* Cs₂TlF₅ in C2/m: DFT (r2SCAN) nearest neighbours (Tl–F) 2.13 Å, nearest neighbours (Cs–F) 3.00 Å
* CaAgSb2 in P4/nmm: r2SCAN+rVV10 nearest neighbours (Ag–Sb) 2.83 Å, nearest neighbours (Sb–Sb) 3.11 Å, nearest neighbours (Ca–Sb) 3.23 Å
* Y₄CuIn in C2/c: DFT (r2SCAN) nearest neighbours (Y–Cu) 2.78 Å, nearest neighbours (Y–In) 3.21 Å
* AgMgCl4 in P21/c: r2SCAN+rVV10 nearest neighbours (Mg–Cl) 2.47 Å, nearest neighbours (Ag–Cl) 2.48 Å
* C₂₈H₂₄N₆ in P1̄: r2SCAN+rVV10 nearest neighbours (C–H) 1.08 Å, nearest neighbours (C–N) 1.32 Å, nearest neighbours (C–C) 1.39 Å
* CsCl-type LaHg in Pm3̄m: DFT (r2SCAN) nearest neighbours (La–Hg) 3.37 Å
* RbNdP₄O₁₂ in C2/c: DFT (r2SCAN) nearest neighbours (P–O) 1.48 Å, nearest neighbours (Nd–O) 2.44 Å, nearest neighbours (Rb–O) 2.89 Å
* Tl2AgHg2Br8 in C2/m: r2SCAN+rVV10 nearest neighbours (Hg–Br) 2.47 Å, nearest neighbours (Ag–Br) 2.59 Å, nearest neighbours (Tl–Br) 3.31 Å
* BaCoGa₄ in Pmma: DFT (r2SCAN) nearest neighbours (Co–Ga) 2.28 Å, nearest neighbours (Ba–Ga) 3.34 Å
* Ni₅S₄ in I4̄2m: DFT (r2SCAN) nearest neighbours (Ni–S) 2.18 Å
* Sc3PtO in Cmcm: DFT (r2SCAN) nearest neighbours (Sc–O) 2.26 Å, nearest neighbours (Sc–Pt) 2.72 Å
* Y6ZnGe2S14 in P3: DFT (r2SCAN) nearest neighbours (Ge–S) 2.19 Å, nearest neighbours (Zn–S) 2.46 Å, nearest neighbours (Y–S) 2.70 Å